otherwise hydrogen-covered (0001) face of 4H-SiC with bilayer steps, reaction C2H2(g) → C2H2* (addition to dangling bonds; one C atom bonds to the bare site) at a bare C atom at a step's edge, H on an adjacent C, 2.62 nm² surface cell by HSE06-D3(BJ)//r2SCAN+rVV10 (remark: not checked against measurements) -> energy of adsorption before reaction, with negative values for bound states -0.26 eV, E(product) − E(separated reactants) -1.12 eV
second transition state in the aqueous cleavage of the Si-N bond of Si(OH)3-N(SiH3)2 (a cluster model of silicon nitride) by F⁻, 3 further explicit waters, etchant at 1 mol/L, associative path; at this point: H transfer by ωB97M-V/SMD//B3LYP-D4 -> Si(central)–N(leaving) Wiberg index 0.43, intrinsic atomic orbital partial charge on the central silicon atom 1.88 e, partial charge on the leaving nitrogen from intrinsic atomic orbital analysis -1.20 e